Simulation summary

With RPBE, we obtain for alpha-Sr a net magnetic moment μ of 0.08 μ_B/atom. Calculations on lanthanum silicide (La$_5$Si$_3$) (space group I4/mcm, No. 140) with revTPSS yield a net magnetic moment μ of 0.00 μ_B/atom. Calculations on fcc Ir (space group Fm-3m) with rVV10 yield a net magnetic moment μ of 0.00 μ_B/atom. Experimentally, CdS (F-43m) has a = 5.833 Å (zincblende). Calculations on zincblende CdS with PBE+D3 yield a cell length a of 5.853 Å.